Formula & Space group & Theory & Formation energy from the elements [eV per atom] & expt. \\
\hline
CoAsO$_4$ & P312, No. 149 & r2SCAN+U & -1.27 & - \\
Na$_2$Cu$_2$Si$_4$O$_{11}$ & P-1, No. 2 & r2SCAN meta-GGA & -2.38 & - \\
Sc$_2$RhAl$_3$ & P6$_3$/mmc, No. 194 & r2SCAN meta-GGA & -0.82 & - \\
MoTc$_2$N$_2$ & R3m, No. 160 & r2SCAN meta-GGA & -0.30 & - \\
Rb$_2$MoF$_6$ & I4/m, No. 87 & r2SCAN+U & -2.97 & - \\
Co$_2$MnO$_4$ & Imma, No. 74 & r2SCAN+U & -1.54 & - \\
Mn(SeH)2 & Fdd2 & r2SCAN+rVV10 & -0.34 & - \\
KScW2O8 & P2/c & r2SCAN meta-GGA & -2.70 & - \\
RbSiF$_5$ & Pnma, No. 62 & PBE0 & -3.28 & - \\
EuYO$_2$(OH)$_2$ & P2$_1$/m, No. 11 & r2SCAN+rVV10 & -2.69 & - \\
PuSc$_2$Ru & Cmmm, No. 65 & DFT (PBE) & -0.28 & - \\
CaFe(CN)$_2$ & R-3m, No. 166 & r2SCAN meta-GGA & -0.15 & - \\
Ag$_2$HgSnS$_4$ & I-42m, No. 121 & DFT (PBE) & -0.23 & - \\
Li$_2$Sr$_2$BN$_3$ & P-6m2, No. 187 & r2SCAN meta-GGA & -0.84 & - \\
NbTcO$_4$ & P-42$_1$m, No. 113 & r2SCAN meta-GGA & -2.31 & - \\
Co$_3$(BO$_3$)$_2$ & R3c, No. 161 & r2SCAN meta-GGA & -1.75 & - \\
BaTaNbO$_6$ & P312, No. 149 & r2SCAN meta-GGA & -3.19 & - \\
Cu$_2$Te & Fm-3m, No. 225 & rev-vdW-DF2 & 0.14 & Cu2Te (phase not stated): formation enthalpy -41.8 kJ/mol (298.15 K) \\
SrLaTaVO6 & Pc & r2SCAN meta-GGA & -3.27 & - \\
Ba$_6$FeO$_7$ & Immm, No. 71 & r2SCAN+U & -2.67 & - \\
KCrP2S7 & C2 & r2SCAN meta-GGA & -0.72 & - \\
Ba$_2$LaFeS$_5$ & Fmmm, No. 69 & r2SCAN meta-GGA & -1.97 & - \\
Ba$_2$Ti$_5$O$_9$ & Pmm2, No. 25 & r2SCAN+U & -3.08 & - \\
Co$_2$CrO$_6$ & P-31m, No. 162 & r2SCAN meta-GGA & -1.29 & - \\
tetragonal Al8 Fe4 U1 & I4/mmm & r2SCAN meta-GGA & -0.31 & - \\
Pb$_4$MnTe$_5$ & R-3m, No. 166 & r2SCAN meta-GGA & -0.48 & - \\
NiCoFeO$_4$ & P4$_1$22, No. 91 & r2SCAN+U & -1.37 & - \\
hexagonal As4 Rh6 Tm1 & P-6m2 & r2SCAN meta-GGA & -0.75 & - \\
Mg$_2$ZnN$_2$ & I4/mmm, No. 139 & DFT (PBE) & -0.45 & - \\
Lu2SbS3Br3 & P21/m & r2SCAN+D4 & -1.62 & - \\
Li$_2$Cu$_2$O$_3$ & C2/c, No. 15 & r2SCAN meta-GGA & -1.24 & - \\
GaMoO3 & R-3 & r2SCAN+U & -2.03 & - \\